First-principles data

crystal  space group  functional  result
Hf4MnCu  #123  DFT-r2SCAN  energy width ΔE of the hyperbolic window 0.00 eV; mean imaginary dielectric constant ε₂ due to interband transitions at wavelengths of 800 to 2500 nm 42
NbNi2Zn  #59  DFT-r2SCAN  11 component of the elastic stiffness tensor in Voigt notation 329 GPa; 12 component of the elastic stiffness tensor in Voigt notation 139 GPa; 13 component of the elastic stiffness tensor in Voigt notation 113 GPa; 22 component of the elastic stiffness tensor in Voigt notation 242 GPa; 23 component of the elastic stiffness tensor in Voigt notation 182 GPa; 33 component of the elastic stiffness tensor in Voigt notation 297 GPa
dimanganese arsenide  #6  DFT-r2SCAN  bulk elastic modulus 75 GPa
BaB2Se4  #87  DFT-r2SCAN  in-plane (ab) electron effective mass 1.3 m_e; electron effective mass along [001] 0.98 m_e
Mg2Au3Bi  #123  DFT-r2SCAN  spectral reflectance R(λ) at 450 nm 72 %; spectral reflectance R(λ) at 550 nm 66 %; spectral reflectance R(λ) at 633 nm 74 %; spectral reflectance R(λ) at 650 nm 76 %
Ba2Pt4ZnIn3  #115  DFT-r2SCAN  ħω_p 4.44 eV; √⟨v_F²⟩ 6.17 ×10⁵ m/s; product of resistivity and mean free path 16.2 ×10⁻¹⁶ Ω m²; smallest principal plasma frequency 3.19 eV; maximum plasma energy ħω_p 4.95 eV; figure of merit ρλ along the optimal transport axis 13.0 ×10⁻¹⁶ Ω m²
RbY2InS4  #187  r2SCAN+rVV10  in-plane (ab) electron effective mass 0.61 m_e
Ba3Pd  #63  r2SCAN+rVV10  mean Bader charge on barium atoms 0.62 e; mean Bader charge on palladium atoms -1.87 e
ScPd7Si2  I4/mmm  DFT-r2SCAN  shortest Pd–Si distance 2.41 angstrom; shortest Sc–Pd distance 2.80 angstrom
ThRuAsN  #129  DFT-r2SCAN  CIELAB lightness 72; color coordinate a* 3; CIELAB b* (+ yellow, − blue) 6; CIE 1976 a,b chroma 6
Cs2BaPu2O7  #139  DFT-r2SCAN  cell volume per atom 18.8 Å³/atom
MnV2Se2S2  #12  r2SCAN shifted to the HSE06 gap  n(589 nm) at 36° from the a axis 3.59; refractive index for 589 nm light polarised parallel to the b-axis 3.85; 589 nm refractive index for polarization 12° off the c-axis 3.99